With HSE06 on r2SCAN geometries, we obtain for substitutional Sn on the Si site at the Si-core vacancy-type Frank partial in hexagonal C1 Si1 [P6$_3$mc] (4H, 1/4[0001] Burgers vector, ⟨11-20⟩ line, (0001) fault, lowest core configuration found, one defect per 12.3 Å of dislocation line) (remark: the same calculation in r2SCAN missed its lab check in Si) a binding energy to the dislocation (positive if they attract, Fermi level 0.59 eV above the valence band) of 1.93 eV and a binding energy to the dislocation (positive if they attract, Fermi level 2.27 eV above the valence band) of 1.36 eV.
Calculations on As-site Si impurity at the Lomer edge dislocation with Ga core in cubic As1 Ga1 [F-43m] (Burgers vector 1/2⟨110⟩, line along ⟨110⟩, glide plane (001), core structure: 5/7 ring, one defect per 16.0 Å of line) with dielectric-dependent r2SCAN hybrid on r2SCAN geometries (remark: the same calculation in r2SCAN missed its lab check in Si; may be much too strong, as the cell's other dislocations add to the shear; includes the potential of a charged line, which depends on the cell; the crystal between the cell's cores is strongly sheared) yield a binding energy to the dislocation (positive if they attract, charge -1) of 0.12 eV.
Calculations on nickel interstitial at the P-core 30-degree Shockley partial in cubic In1 P1 [F-43m] (Burgers vector 1/6⟨112⟩, line along ⟨110⟩, glide plane (111), core structure: glide set, with its core atoms paired along the line, one defect per 16.7 Å of line) with HSE06 on r2SCAN geometries (remark: the same calculation in r2SCAN missed its lab check in Si; includes the potential of a charged line, which depends on the cell) yield a binding energy to the dislocation (positive if they attract, Fermi level 0.55 eV above the valence band) of 0.19 eV and a binding energy to the dislocation (positive if they attract, Fermi level 1.29 eV above the valence band) of 1.47 eV.
Calculations on B_Al substitutional defect at a 90° Shockley partial with Al core in cubic Al1 As1 [F-43m] (Burgers vector 1/6⟨112⟩, line along ⟨110⟩, glide plane (111), core structure: glide set, with the double-period reconstruction, one defect per 16.1 Å of line) with DFT (r2SCAN) (remark: this method missed its lab check in Si) yield a binding energy to the dislocation (positive if they attract, Fermi level 0.78 eV above the valence band) of 0.69 eV and a binding energy to the dislocation (positive if they attract, Fermi level 1.29 eV above the valence band) of 0.64 eV.